{"compound": "an SnS-type monolayer of GeSe", "system": "at -1% biaxial strain, uniform polarization reversal at fixed lattice, at the transition state", "method": "r²SCAN+rVV10", "remark": "not checked against measurements", "minimum Ge–Se distance for 5-fold coordinated Ge [Å]": 2.47, "maximum Ge-Se distance for Ge with 5 neighbors [Å]": 3.33}